{"compound": "amorphous Ga2O3", "system": "O atom (bonded to 3 Ga at 1.84 to 2.01 Å), defect-free, quenched sample 6", "method": "DFT (r2SCAN)", "remark": "such values missed their lab check; a learned potential made the glass", "quadrupole coupling C_Q of ¹⁷O [MHz]": 6.08, "field-gradient asymmetry η": 0.17}
{"compound": "near-interface regular Si–O bond, a-La2O3 on a-SiO2", "system": "2.7 Å into the amorphous SiO2 from interface 1, total charge 0, reaction: Si-O + NH3 → Si-NH2 + H-O", "method": "RPBE + transition-state theory with a kT/h prefactor", "remark": "one path at one site in one model; not checked against measurements", "log10 of the zero-point-corrected forward rate per second (at 125 °C)": -17.9, "log10 of the zero-point-corrected forward rate per second (at 400 °C)": -5.1, "log10 of the zero-point-corrected reverse rate per second (at 125 °C)": -20.9, "log10 of the zero-point-corrected reverse rate per second (at 400 °C)": -6.9}
{"compound": "HF-induced rupture of the Zn–O bond of Zn(OH)(H2O)2–OZn(OH)(H2O)2 in aqueous medium (cluster representing an oxide of In, Ga, Zn or Sn, like IGZO or ITO)", "system": "microsolvated by 3 extra waters, 1 mol/L etchant, metal binds the entering ligand first", "method": "ωB97M-V/SMD//B3LYP-D4", "remark": "this method missed its lab check; the metal has fewer neighbors than in many solids, so may react far more easily than its film; the metal may hold too few waters; ωB97M-V's barriers on metals are below measured ones; forms with a further bridge, which can be much lower, were left out", "gas-phase electronic part of the Gibbs energy barrier at 25 °C [kJ/mol]": 20.6, "continuum solvation part of the Gibbs energy barrier at 25 °C [kJ/mol]": 11.5, "zero-point part of the Gibbs energy barrier at 25 °C [kJ/mol]": -2.4, "thermal enthalpy part of the Gibbs energy barrier at 25 °C [kJ/mol]": -3.1, "entropic (-TΔS) part of the Gibbs energy barrier at 25 °C [kJ/mol]": 5.9}
{"compound": "wurtzite AlN", "space_group": "P63mc", "system": "C on N's site next to Si on Al's site, charge +1, Cs symmetry", "method": "PBEsol at r2SCAN's lattice", "bond length C-Si (at the defect) [Å]": 1.821, "mean distance from Si to 3 N neighbours (for the defect's Si) [Å]": 1.787}